orthorhombic CoPd₂Ni₅ (001) in Immm, 15.0 Å film by r2SCAN+rVV10 -> work function 4.60 eV